Calculated properties

Compound	Case	Functional	Remark	Result
LiTaO₃(112̄0) on AlSb(110)	-	r2SCAN+rVV10 with HSE06 band edges	-	VBM of LiTaO₃ relative to AlSb -4.54 eV; CBM of LiTaO₃ relative to AlSb -0.85 eV
ZnTe(110) with a VSi₂ overlayer	-	DFT-r2SCAN	-	specific interfacial energy 1.72 J/m2
tetragonal MoO₂(101) with a Nb₂O₅(100) overlayer	-	r2SCAN+rVV10	carriers leaked into the film; this method missed its lab check	clamped-ion relative permittivity of the film in the thickness direction 5.81
cubic CdS(110) on LaCuOSe(102)	-	r2SCAN+rVV10 with HSE06 band edges	-	VBM of CdS relative to LaCuOSe -1.25 eV; CBM of CdS relative to LaCuOSe -1.76 eV
ZnO(101̄0) with a TiP overlayer	-	r2SCAN with HSE06 band edges	this method failed its lab check	electron injection barrier 0.06 eV; hole injection barrier 2.44 eV
ZnP₂(001) on cubic C(100)	-	r2SCAN+rVV10 with HSE06 band edges	-	VBM of ZnP₂ relative to C 0.18 eV; CBM of ZnP₂ relative to C -3.00 eV
BP(001) with a Ti₃Pd₅ overlayer	-	DFT-r2SCAN	-	specific interfacial energy 0.37 J/m2
ZnGeAs₂(110) on ZnSe(110)	-	DFT-HSE06	not checked against measurements	VBM of ZnGeAs₂ relative to ZnSe 1.03 eV; CBM of ZnGeAs₂ relative to ZnSe -0.27 eV
I4/mmm TaNi2(110) on R-3m RbYS2(10-14)	-	r2SCAN+rVV10	-	shortest film–substrate distance 2.28 angstrom; interface dipole barrier 2.20 eV
CdSe(0001) with a ScCu₂Ga overlayer	-	DFT-r2SCAN	-	specific interfacial energy -1.01 J/m2
P4/mmm TaRu(101) on F-43m GaP(110)	-	r2SCAN+rVV10 with HSE06 band edges	this method failed a lab check: a barrier's change between two metals on one substrate	electron injection barrier 0.81 eV; hole injection barrier 1.40 eV
amorphous HfSiO₄–crystalline NbTiN₂ interface, with 4.5 O/nm² at the interface	-	DFT-r2SCAN	a learned potential made the glass	vacuum WF of the gate electrode with the dielectric removed 5.547 eV
ZrAl₃(101)/RbErS₂(101̄4)	-	r2SCAN+rVV10 with HSE06 band edges	this method failed a lab check: a barrier's change between two metals on one substrate; 4f levels left out	electron injection barrier 0.73 eV; hole injection barrier 2.43 eV
BaSrTi₂O₆(100) [perovskite (110)] on CdTe(110)	-	r2SCAN+rVV10 with HSE06 band edges	-	VBM of BaSrTi₂O₆ relative to CdTe -2.29 eV; CBM of BaSrTi₂O₆ relative to CdTe -0.28 eV
InGaO₃(112̄0) with a PdTe(101̄0) overlayer	-	r2SCAN+rVV10	this method failed a lab check: work of separation	interfacial work of separation 0.51 J/m2
ZnO(101̄0) with a Tb overlayer	-	DFT-r2SCAN	-	specific interfacial energy -9.63 J/m2
SrHfO₃(101) on ZnGa₂Se₄(001)	-	r2SCAN+rVV10 with HSE06 band edges	-	VBM of SrHfO₃ relative to ZnGa₂Se₄ -2.30 eV; CBM of SrHfO₃ relative to ZnGa₂Se₄ 1.02 eV
AlAs(110) with a TaSi₂ overlayer	-	DFT-r2SCAN	-	specific interfacial energy 1.69 J/m2
Te in place of As at the interface of Al(001) on GaAs(001), ending in As	1.56×10¹⁴ per cm²	DFT-r2SCAN	the reference site may not be converged; an idealized interface; this method failed its lab check on Si and Ge	interfacial segregation energy relative to bulk GaAs -1.00 eV
Cd₀.₂₅Zn₀.₇₅O/ZnO, pseudomorphic on In₀.₂₅Ga₀.₇₅N(0001)	-	HSE06 + SOC	-	CBM of ZnO relative to Cd₀.₂₅Zn₀.₇₅O 0.488 eV; computed bandgap of Cd₀.₂₅Zn₀.₇₅O 1.885 eV; computed bandgap of ZnO 2.478 eV
Si₃Ge(110) [diamond structure (100)] with a ZrTe(101̄0) overlayer	-	r2SCAN+rVV10	-	shortest film–substrate distance 2.68 angstrom; interface dipole barrier -0.14 eV
hexagonal CdSe(101̄0) on AlTaO₄(010)	-	r2SCAN+rVV10 with HSE06 band edges	-	VBM of CdSe relative to AlTaO₄ 1.97 eV; CBM of CdSe relative to AlTaO₄ -1.55 eV
Sr₂Ge(001) with an InS(100) overlayer	-	r2SCAN+rVV10	-	interfacial work of separation 1.22 J/m2; shortest film–substrate distance 2.36 angstrom; interface dipole barrier 3.12 eV
amorphous HfSiO₄–Hf interface	-	r2SCAN with HSE06 band edges	a learned potential made the glass; doubtful	hole injection barrier 4.943 eV